DFT results

We ran r²SCAN+rVV10 on Pd2HfSe6 (C2/m) (+2% biaxial strain in the (010) plane) and found that its volume is 24.0 Å³ per atom. We ran DFT-PBEsol on La8As4Sb3P (I4/mmm) (+4.5% uniaxial strain along [001]) and found that its volume is 31.3 Å³ per atom. When B2SbAs (Cm) (+1% uniaxial strain along [100]) is calculated with DFT-HSE06, the calculated band gap is 1.25 eV. We ran DFT-r2SCAN on Zr4AgC2Bi (P-6m2) and found that its density of states within about 0.2 eV of the Fermi level is 0.576 states/eV per atom. We ran DFT-r2SCAN on Cu2PbO3 (Cmmm) and found that its density is 7.745 g/cm³, its mean distance to the nearest neighbour is 2.021 Å, its lattice constant a is 3.907 Å, its lattice constant b is 11.60 Å, its lattice constant c is 3.617 Å and its mean distance from the Pb site to its 8 nearest neighbours is 2.682 Å. When krypton (Kr) (Im-3m) is calculated with r²SCAN+D4, the calculated band gap is 8.07 eV. In experiments on Kr (solid, Fm-3m), the band gap is 11.7 eV (from Wannier series limit, n=2 and 3 lines, optical exciton series). When TiSHCl (R3m) (+0.8% biaxial strain in the (0001) plane) is calculated with r²SCAN+D3(BJ), the volume is 14.7 Å³ per atom. When CoIr2Nb (Ama2) is calculated with DFT-PBEsol (remark: without LO-TO splitting), the top optical phonon is 243 cm⁻¹. When ZnSr3 (P4/mmm) (+1% biaxial strain in the (001) plane) is calculated with DFT-HSE06, the calculated band gap is 0.00 eV. We ran DFT-r2SCAN on Sn2GeTeSe3 (P1) and found that its density of states within about 0.4 eV of the Fermi level is 0.334 states/eV per atom. When Sn2MoO6 (P42/mnm) is calculated with DFT-HSE06, the calculated band gap is 1.60 eV. We ran OFR2 on TaMnNi2O6 (R3) (remark: doubtful: it includes the strain energy of another functional's geometry) and found that its energy of formation is -1.82 eV per atom. We ran DFT-PBEsol on Cd3HgSSe3 (P3m1) (remark: without LO-TO splitting) and found that its top optical phonon is 267 cm⁻¹. We ran DFT-PBEsol on caesium selenite (Cs2SeO3) (P321) and found that its volume is 24.6 Å³ per atom. We ran PET-OMat-S (machine-learned potential) on InV2Ge (P4/mmm) (remark: without LO-TO splitting) and found that its top optical phonon is 263 cm⁻¹. We ran DFT-HSE06 on beta-zinc pyrovanadate (-4.5% biaxial strain in the (001) plane, other dimensions held) and found that its calculated band gap is 3.69 eV.